DFT results

| compound | space group | case | method | remark | result |
|---|---|---|---|---|---|
| Er3Zn4Si4 | C2/m | - | r²SCAN | - | ΔE vs. competing phases 35 meV/atom; DOS(EF) 0.34 per eV per atom |
| Cs2Ni3Se4 | Ibam, orthorhombic | - | r²SCAN | - | shear modulus 18 GPa; tensile modulus 45 GPa |
| CaLaCoNiAl4 | P21/m, monoclinic | (001) surface plane | RPBE | relaxed again to a volume 8% larger than its try's | DFT (RPBE) adsorption energy for N* -1.03 eV |
| ZnBeSe2 | Pna21 | - | r²SCAN | - | calculated smallest direct band-gap energy Eg,dir 3.17 eV; calculated band gap with SOC 3.04 eV |
| orthorhombic magnesium tin nitride | - | - | r²SCAN+rVV10 | - | shear modulus 66 GPa; tensile modulus 170 GPa |
| NbVO4 | Pbcn, orthorhombic | - | HSE | - | total magnetic moment per atom 0.2 μB/atom |
| LiV7O16 | Pm | - | r²SCAN | - | enthalpy of formation -2.6 eV atom⁻¹ |
| GeH2TeO6 | P1, triclinic | - | r²SCAN+D4 | - | total magnetic moment per atom 0.0 μB/atom |
| TlLuO2 | R-3m, rhombohedral | - | r²SCAN | - | bulk elastic modulus 101 GPa |
| chalcopyrite BeGeAs2 | - | - | the Wannier-Mott model (on r²SCAN's masses and permittivity) | by the Wannier-Mott model | calculated exciton binding energy included in the optical gap 0.03 eV |
| Zr3WC4 | Cmmm, orthorhombic | - | r²SCAN | - | bulk elastic modulus 267 GPa |
| Co2GaAl | Fm-3m, cubic | - | r²SCAN | - | highest magnetic moment on any atom 0.71 μ_B; Js 0.00 T; magnitude of the spin polarisation of the Fermi-level density of states 0.00 %; energy advantage of parallel spin alignment over the best alternative arrangement -33 meV per magnetic atom |
| LuGeSe3 | P21/c, monoclinic | - | r²SCAN+D4 | - | calculated smallest direct band-gap energy Eg,dir 0.88 eV |
| Ca3Th3F16 | P321, trigonal | (10-10) surface plane | r²SCAN+rVV10 | - | E_vac − E_VBM 3.2 eV |
| Ni12Cu2Al13Ge2 | P-3m1, trigonal | - | r²SCAN | - | crystallographic density Dx 6.22 g/cm³; ΔE vs. competing phases 42 meV/atom; atomisation energy per atom 4.61 eV atom⁻¹; DOS(EF) 0.30 per eV per atom |
| NdCuO3 | R-3c | - | HSE | 4f levels left out | calculated smallest direct band-gap energy Eg,dir 2.36 eV |
| BaLa4As2Se2S | I4/mmm, tetragonal | - | r²SCAN+rVV10 | - | mean atomic volume 29 A^3/atom |
| RhPt2 | Immm, orthorhombic | - | r²SCAN+rVV10 | - | mean atomic volume 15 A^3/atom |
| AgPdTe4 | P-3m1, trigonal | - | optB86b-vdW | - | enthalpy of formation -0.1 eV atom⁻¹ |
| Nb7ReB8O32 | I-42m, tetragonal | - | an optimally tuned hybrid with spin-orbit coupling | - | calculated VBM–CBM gap 1.9 eV |
| Co2Ni3P3 | I4/mmm, tetragonal | - | r²SCAN | - | total magnetic moment per atom 0.0 μB/atom |
| Co2NiSi6 | P-3m1, trigonal | - | r²SCAN | - | shear modulus 86 GPa; tensile modulus 225 GPa |
| orthorhombic calcium hafnate | - | - | PBE0 | - | total magnetic moment per atom 0.0 μB/atom |
| CuZr2O5 | P21/c, monoclinic | - | r²SCAN+U+rVV10 | - | crystallographic density Dx 5.94 g/cm³; ΔE vs. competing phases 66 meV/atom |
| CoRu | Pmma, orthorhombic | (100) surface plane | RPBE | - | work function φ 4.8 eV |
| Mg4TiO5 | C2/m, monoclinic | - | r²SCAN+U | - | crystallographic density Dx 3.86 g/cm³ |
| RuTa2O6 | P42/mnm | - | r²SCAN+U | - | crystallographic density Dx 8.86 g/cm³; ΔE vs. competing phases 46 meV/atom |
| rubidium dititanate | Cmce, orthorhombic | - | r²SCAN | - | shear modulus 12 GPa; tensile modulus 34 GPa |
| ScTaW2C4 | R-3m, rhombohedral | Cu in dilute solid solution | r²SCAN | - | dilute heat of solution of Cu 1.45 eV; Cu dissolution enthalpy under solute-saturated conditions 1.45 eV; change in supercell volume due to one Cu atom 2.9 Å^3; change in heat of solution ΔH_sol on going from the elemental reference to saturation 0.00 eV |
| Be3Al2F12 | R-3c, rhombohedral | - | HSE | - | calculated VBM–CBM gap 10.4 eV |
| AcAsS | Pnma | - | r²SCAN+rVV10 | - | shear modulus 41 GPa; tensile modulus 103 GPa |
| LuAg4Sc3S8 | P3m1 | (10-10) surface | r²SCAN | - | γ_surf 0.6 J/m2 |